amorphous Ge23Sb22Se29S26 by r2SCAN with HSE06's shift (remark: a learned potential made the glass; this method failed a lab check: Tauc gap, between like materials) → calculated Tauc gap 1.28 eV
amorphous Y65Si18Ta17 oxide by DFT (r2SCAN) (remark: a learned potential made the glass) → static dielectric constant 16.8
amorphous IZO (Zn:In = 70:30) by r2SCAN+rVV10 (remark: a learned potential made the glass) → density 6.028 g/cm³, Young's modulus 93.5 GPa, mean coordination of the cations 4.54, mean bond length 2.047 Å, formation energy -1.60 eV/atom
amorphous germanium-tellurium-selenium (20 at.% Ge, 25 at.% Te and 55 at.% Se) by r2SCAN+rVV10 (remark: a learned potential made the glass) → density 4.641 g/cm³, Young's modulus 16.4 GPa, mean coordination 2.44, mean bond length 2.473 Å, formation energy -0.0830 eV/atom
amorphous Si34N29C28O9 at 2.773 g/cm³ by r2SCAN+rVV10 (remark: a learned potential made the glass) → Young's modulus 215 GPa, mean coordination 3.28, mean bond length 1.713 Å, formation energy -0.684 eV/atom, pressure -1.5 GPa
amorphous Al21.8Hf10.4Zr4.8O63 by DFT (r2SCAN) (remark: a learned potential made the glass) → static dielectric constant 14.5
amorphous (Si0.86Zr0.14)O2 by r2SCAN with HSE06's shift (remark: a learned potential made the glass) → calculated Tauc gap 6.17 eV, refractive index at 633 nm 1.538
amorphous Sn26.9Mg6.1Ga2.9O64.2 by DFT (r2SCAN) (remark: a learned potential made the glass) → static dielectric constant 14.4
amorphous Ge26As24Ga6Se44 by hybrid DFT (HSE06) (remark: a learned potential made the glass) → calculated gap without tail states 1.83 eV
amorphous As16Te84 by r2SCAN+rVV10 (remark: a learned potential made the glass) → density 5.627 g/cm³, Young's modulus 18.0 GPa, mean coordination 2.35, mean bond length 2.777 Å, formation energy 0.126 eV/atom
amorphous Hf14.9Zr11.5Al8.3O65.3 by r2SCAN+rVV10 (remark: a learned potential made the glass) → density 6.882 g/cm³, Young's modulus 140 GPa, mean coordination of the cations 6.00, mean bond length 2.056 Å, formation energy -3.58 eV/atom
amorphous La75Hf25 oxide by DFT (r2SCAN) (remark: a learned potential made the glass) → static dielectric constant 24.5
amorphous Sr22Si14.5Sc5O58.5 by hybrid DFT (HSE06) (remark: a learned potential made the glass) → calculated gap with tail states 5.03 eV
amorphous Zr22.6Nb6Ta3.2O68.2 by r2SCAN+rVV10 (remark: a learned potential made the glass) → density 5.704 g/cm³, Young's modulus 119 GPa, mean coordination of the cations 6.41, mean bond length 2.098 Å, formation energy -3.42 eV/atom
amorphous Al29Hf4.6Si4.6O61.8 by r2SCAN+rVV10 (remark: a learned potential made the glass) → density 4.071 g/cm³, Young's modulus 147 GPa, mean coordination of the cations 4.82, mean bond length 1.846 Å, formation energy -3.25 eV/atom
amorphous Zr84La16 oxide by r2SCAN with HSE06's shift (remark: a learned potential made the glass) → calculated Tauc gap 5.19 eV, refractive index at 633 nm 2.162
amorphous germanium-arsenic-tellurium-selenium (32 at.% Ge, 14 at.% As, 30 at.% Te and 24 at.% Se) by r2SCAN with HSE06's shift (remark: a learned potential made the glass) → refractive index at 1550 nm 3.665
amorphous La14.6Zr14.6Hf7.3O59N4.4 by DFT (r2SCAN) (remark: a learned potential made the glass) → static dielectric constant 22.7
amorphous silver-germanium-arsenic-selenium (5 at.% Ag, 23 at.% Ge, 35 at.% As and 37 at.% Se) by r2SCAN with HSE06's shift (remark: a learned potential made the glass; this method failed a lab check: Tauc gap, between like materials) → calculated Tauc gap 0.790 eV
amorphous Hf16.8Zr12.1Ti3Al1.7O66.4 by r2SCAN+rVV10 (remark: a learned potential made the glass) → density 7.312 g/cm³, Young's modulus 142 GPa, mean coordination of the cations 6.38, mean bond length 2.093 Å, formation energy -3.65 eV/atom
amorphous Si33.6Al6.9O23.2N36.3 by r2SCAN+rVV10 (remark: a learned potential made the glass) → density 2.844 g/cm³, Young's modulus 179 GPa, mean coordination of the cations 4.00, mean bond length 1.729 Å, formation energy -1.75 eV/atom
amorphous Mg22.2Si22.2O33.3N22.2 by r2SCAN with HSE06's shift (remark: a learned potential made the glass) → calculated Tauc gap 4.49 eV, refractive index at 633 nm 1.777
amorphous Hf27.7Zr3.4La2.7O66.2 by DFT (r2SCAN) (remark: a learned potential made the glass) → static dielectric constant 20.3
amorphous (Y0.81Al0.19)2O3 by r2SCAN+rVV10 (remark: a learned potential made the glass) → density 4.835 g/cm³, Young's modulus 116 GPa, mean coordination of the cations 5.82, mean bond length 2.221 Å, formation energy -3.71 eV/atom